Simulation summary

crystal & case & method & shortest adsorbate–surface B–H distance (B of the adsorbate, H of the surface) [Å] \\
\hline
H/Si(110) (1 H on each first-layer Si) & B2H6 adsorbed, slab cell with a surface area of 1.25 nm² & r²SCAN+rVV10 & 2.90 \\